{"compound": "TaWS₄", "space_group": "Cm", "system": "2D slab, 2 ML", "method": "PBE+D3(BJ)", "energy of cleavage [J/m²]": 0.65}